1. D03 Fe3Ga, Os substitutional on Fe (OsFe) (next to 8 Fe), site fraction 1/24: PBEsol density of states within about 0.4 eV of the Fermi level 1.046 states/eV per atom, spin polarisation near the Fermi level -16.92 %, net spin moment of the cell 45.15 μB, largest spin moment on one atom 2.459 μB